DFT results

Ca4RuN4 (#2) / r2SCAN meta-GGA / bulk modulus 99 GPa
Ba3Cd2Bi2Sb2 (#12) / r²SCAN+rVV10 / bulk modulus 34 GPa
Y4O (#15) / r2SCAN meta-GGA / bulk modulus 45 GPa
La4Mg (I4/mmm) / r2SCAN meta-GGA / bulk modulus 27 GPa
Hf3PSe3 (I4132) / r²SCAN+rVV10 / bulk modulus 87 GPa
Cs2TlRuF6 (Fm-3m) / r2SCAN meta-GGA / bulk modulus 41 GPa
HfTaAlC (#186) / r2SCAN meta-GGA / bulk modulus 176 GPa
MgFeCr4O8 (#216) / r²SCAN+U / bulk modulus 190 GPa